DFT results

At the r2SCAN meta-GGA level, BaZn2In2N4 (space group C2/m) shows a mean atomic volume of 14.8 A^3/atom.
According to r2SCAN meta-GGA, ZnBe4O5 (space group P21) has a formation energy from the elements of -2.67 eV/atom.
According to r2SCAN+rVV10, Mn3Br8 (space group R-3m) has a formation energy from the elements of -1.00 eV/atom.
According to r2SCAN meta-GGA, elpasolite K2LiScF6 (space group Fm-3m) has a mean atomic volume of 13.4 A^3/atom.
According to DFT (PBE), Be4BO4N (space group Cmc21) has a net spin moment of 0.00 Bohr magnetons per atom.
According to r2SCAN meta-GGA, NaCu4S4 (space group R-3m) has a density of 4.43 g/cm3, a cohesion energy of 3.63 eV/atom and a Fermi-level density of states of 0.251 per eV per atom.
At the HSE06 hybrid DFT level, CaLaCuSe2S (space group Cmcm) shows a theoretical minimum direct band gap of 1.90 eV.
According to r2SCAN+U, Ba3La2Fe3O12 (space group P1) has a net spin moment of 0.60 Bohr magnetons per atom.
At the r2SCAN+rVV10 level, ZnCo2Mn2S5 (space group P3m1) shows a largest atomic magnetic moment of 4.04 Bohr magnetons, a magnetization of 0.00 T and an energy by which FM order is favored over the best competing order of -208 meV per magnetic atom.
According to DFT (PBE), PrW2B6 (space group Immm) has an incompressibility of 244 GPa.
According to r2SCAN+rVV10, PtTl3I (space group Pm-3m) has a density of 10.16 g/cm3, an E_hull (compound itself excluded from the hull) of -36 meV per atom, a cohesion energy of 3.33 eV/atom and a Fermi-level density of states of 0.11 per eV per atom.
According to r2SCAN meta-GGA, LiZnHB2O5 (space group P1) has a net spin moment of 0.00 Bohr magnetons per atom.
At the r2SCAN+rVV10 level, Cu2MnCl6 (space group Pnnm) shows a formation energy from the elements of -1.06 eV/atom.
According to r2SCAN meta-GGA, YPtCu4 (space group F-43m) has a density of 10.42 g/cm3, a cohesion energy of 4.64 eV/atom and a Fermi-level density of states of 0.67 per eV per atom.
According to r2SCAN with independent particles and HSE06's gap, where absorption reaches 1 per μm, Th3P4-type Th3As4 (gap: HSE06, wavelength: 589, thickness: 500) (remark: by direct transitions alone, 0.24 eV above the indirect gap) has a photon energy at which the absorption coefficient reaches 1 μm⁻¹ of 0.85 eV.
At the r2SCAN meta-GGA level, ScNiGa (space group P63/mmc) shows a theoretical E_gap of 0.00 eV.